First-principles data

monoclinic GeSnO$_4$ (space group P2$_1$/m) was studied in PBEsol, where its mean separation ⟨d⟩ between tin and its 4 closest neighbors equals 2.019 Å.